Calculated properties

When Rh3AuB (R-3m) is calculated with r²SCAN, the bulk resistivity times mean free path along the axis where the product is largest is 19.9 ×10⁻¹⁶ Ω m².

We ran r²SCAN on Zr2PtGe2 (P4/mbm) and found that its bulk resistivity times mean free path along the axis where the product is largest is 27.5 ×10⁻¹⁶ Ω m².

We ran r²SCAN on HfZr2IrAu2Al3 (Amm2) and found that its bulk resistivity times mean free path along the axis where the product is largest is 54.9 ×10⁻¹⁶ Ω m².

We ran r²SCAN on Sc2VCo2 (C2/c) and found that its bulk resistivity times mean free path along the axis where the product is largest is 32.4 ×10⁻¹⁶ Ω m² and its spin polarization of the current is -15 %.

When Fe (R-3m) is calculated with r²SCAN, the bulk resistivity times mean free path along the axis where the product is largest is 9.31 ×10⁻¹⁶ Ω m² and the spin polarization of the current is 70 %.

When Ni2SnS3 (P-3m1) is calculated with r²SCAN, the bulk resistivity times mean free path along the axis where the product is largest is 50.3 ×10⁻¹⁶ Ω m².

We ran r²SCAN on LaAg2Al (P63/mmc) and found that its bulk resistivity times mean free path along the axis where the product is largest is 29.5 ×10⁻¹⁶ Ω m².

When AgIrCl2F4 (C2/m) is calculated with r²SCAN, the bulk resistivity times mean free path along the axis where the product is largest is 128 ×10⁻¹⁶ Ω m² and the spin polarization of the current is -95 %.

When Ba2Pd4Sn3As (P-4m2) is calculated with r²SCAN, the bulk resistivity times mean free path along the axis where the product is largest is 62.1 ×10⁻¹⁶ Ω m².

We ran r²SCAN+U+rVV10 on NiCrCl6 (P-31m) and found that its bulk resistivity times mean free path along the axis where the product is largest is 59.4 ×10⁻¹⁶ Ω m² and its spin polarization of the current is 100 %.

We ran r²SCAN+rVV10 on Ca5In2Bi6 (Pbam) and found that its bulk resistivity times mean free path along the axis where the product is largest is 185 ×10⁻¹⁶ Ω m².

When Ba2SrIn2 (P-3m1) is calculated with r²SCAN, the bulk resistivity times mean free path along the axis where the product is largest is 185 ×10⁻¹⁶ Ω m².

We ran r²SCAN on YCu (Cmcm) and found that its bulk resistivity times mean free path along the axis where the product is largest is 18.7 ×10⁻¹⁶ Ω m².

When Sc2RuAu (P4/mmm) is calculated with r²SCAN, the bulk resistivity times mean free path along the axis where the product is largest is 13.4 ×10⁻¹⁶ Ω m².

When SmAgPb (P63mc) is calculated with r²SCAN, the bulk resistivity times mean free path along the axis where the product is largest is 146 ×10⁻¹⁶ Ω m².

We ran r²SCAN on Sc2Mg2Ni (I4/mmm) and found that its bulk resistivity times mean free path along the axis where the product is largest is 32.5 ×10⁻¹⁶ Ω m².

When ScZr3Mn8 (Cm) is calculated with r²SCAN, the bulk resistivity times mean free path along the axis where the product is largest is 35.7 ×10⁻¹⁶ Ω m² and the spin polarization of the current is 32 %.

When LaRhPtAl5 (Imm2) is calculated with r²SCAN, the bulk resistivity times mean free path along the axis where the product is largest is 22.8 ×10⁻¹⁶ Ω m².

We ran r²SCAN on Mg8RhBi2 (C2/m) and found that its bulk resistivity times mean free path along the axis where the product is largest is 65.7 ×10⁻¹⁶ Ω m².

When SrPd2GaAl (P4/nmm) is calculated with r²SCAN, the bulk resistivity times mean free path along the axis where the product is largest is 37.2 ×10⁻¹⁶ Ω m².

When Zr3InN (R-3c) is calculated with r²SCAN, the bulk resistivity times mean free path along the axis where the product is largest is 35.0 ×10⁻¹⁶ Ω m².

When TaAu5 (C2/m) is calculated with r²SCAN, the bulk resistivity times mean free path along the axis where the product is largest is 25.9 ×10⁻¹⁶ Ω m².

When Ca2Pd2Sn (Fdd2) is calculated with r²SCAN, the bulk resistivity times mean free path along the axis where the product is largest is 172 ×10⁻¹⁶ Ω m².

When ZrTi2Ga4 (I4/mmm) is calculated with r²SCAN, the bulk resistivity times mean free path along the axis where the product is largest is 18.3 ×10⁻¹⁶ Ω m².

We ran r²SCAN on Zr4Co3Al16 (P4/mmm) and found that its bulk resistivity times mean free path along the axis where the product is largest is 39.9 ×10⁻¹⁶ Ω m².

We ran r²SCAN on Ru2Pt (P-3m1) and found that its bulk resistivity times mean free path along the axis where the product is largest is 8.33 ×10⁻¹⁶ Ω m².

We ran r²SCAN on LaY5Al6 (Immm) and found that its bulk resistivity times mean free path along the axis where the product is largest is 27.7 ×10⁻¹⁶ Ω m².

When Y6CuAl5 (Cmmm) is calculated with r²SCAN, the bulk resistivity times mean free path along the axis where the product is largest is 29.4 ×10⁻¹⁶ Ω m².

We ran r²SCAN on Sc2RhGa2 (P4/mbm) and found that its bulk resistivity times mean free path along the axis where the product is largest is 45.5 ×10⁻¹⁶ Ω m².

We ran r²SCAN on ordered Ta0.75Nb0.25Fe2 (R3m) and found that its bulk resistivity times mean free path along the axis where the product is largest is 11.3 ×10⁻¹⁶ Ω m² and its spin polarization of the current is 4 %.

When LaNi4P2 (P4_2/mnm) is calculated with r²SCAN, the bulk resistivity times mean free path along the axis where the product is largest is 17.5 ×10⁻¹⁶ Ω m².

We ran r²SCAN on EuNiGe2 (Cmcm) and found that its bulk resistivity times mean free path along the axis where the product is largest is 27.4 ×10⁻¹⁶ Ω m².